Computed values

MnRhPdAl (No. 119); r²SCAN; CIE 1976 lightness 80; redness (a*) 0.00; CIE b* 2; chroma C* 2
CaScMg2 (P4/mmm); r²SCAN; CIE 1976 lightness 78; redness (a*) -3; CIE b* -1; chroma C* 3